{"formula": "reaction Ru(PhEt)(chd)* → Ru(PhEt)* + chd* on Ru(0001) precovered with 10.1 H per nm²", "case": "1.59 nm² cell, PhEt: ethylbenzene, chd: 1,3-cyclohexadiene", "xc": "harmonic transition-state theory on r2SCAN+rVV10//rev-vdW-DF2", "remark": "the same calculation in rev-vdW-DF2 missed its lab check on clean surfaces' barriers; the search may have missed a lower arrangement of the layer; only an estimate, as no saddle converged; may be too fast, as any rise to the separated fragments isn't counted", "log10 of the forward rate constant in s⁻¹ (200 °C)": -26.3, "log10 of the forward rate constant in s⁻¹ (300 °C)": -19.0, "log10 of the forward rate constant in s⁻¹ (400 °C)": -13.9, "log10 of the reaction probability per collision from the gas (300 °C, if the layer doesn't block it)": -19.4}
{"formula": "bond scission of adsorbed Al(CH3)F that gives Al(CH3)* and F* on molybdenum (111)", "xc": "harmonic transition-state theory on r2SCAN+rVV10//rev-vdW-DF2", "remark": "the same calculation in rev-vdW-DF2 missed its lab check on barriers", "log10 of the forward rate constant in s⁻¹ (200 °C)": 6.2, "log10 of the forward rate constant in s⁻¹ (300 °C)": 7.4, "log10 of the forward rate constant in s⁻¹ (400 °C)": 8.3, "log10 of the backward rate constant in s⁻¹ (300 °C, per site at unit coverages)": 10.8}